Calculated properties

At the r²SCAN+rVV10 level, a gain peak (mostly the umbrella of CH3 bonded to N) in the infrared difference spectrum (after less before, reacting groups only, field normal to the surface, 20 cm-1 line width) of the step HfCp(NMe2)3 → Hf(C5H5)(NMe2)2* + NMe2* on p(2×2) buckled-dimer reconstruction of clean Si(100) (1.2 nm² cell) (remark: not checked against measurements; the product may have lower forms) shows an IR intensity gain per cell, expressed as a single line of equal peak height of 3.6 km/mol.

According to r²SCAN+rVV10, a gain peak (mostly the O-H stretch of hydrogen-bonded OH bonded to Si; the higher in wavenumber of 2 such) in the infrared difference spectrum (after less before, reacting groups only, field normal to the surface, 20 cm-1 line width) of the step Hf-O-H* + InMe3 → Hf-O-InMe2* + CH4 (earlier: HfCl4 binds at O-H and loses Cl as HCl, then H2O replaces the grafted group's Cl with OH, releasing HCl (three times)) on α-cristobalite SiO2(101) with 4.9 single silanols per nm² (1.6 nm² cell) (remark: not checked against measurements; the product may have lower forms) has an IR intensity gain per cell, expressed as a single line of equal peak height of 180 km/mol.

According to r²SCAN+rVV10, a gain peak (mostly the antisymmetric deformation of CH3 bonded to N; the higher in wavenumber of 2 such) in the infrared difference spectrum (after less before, reacting groups only, field normal to the surface, 20 cm-1 line width) of the step Ge-H* + Hf(NMe2)4 → Ge-Hf(NMe2)3* + HNMe2 on hydrogen-terminated germanium (111) with one hydrogen atom on every surface atom (1.2 nm² cell) (remark: not checked against measurements; the product may have lower forms) has an IR intensity gain per cell, expressed as a single line of equal peak height of 7.5 km/mol.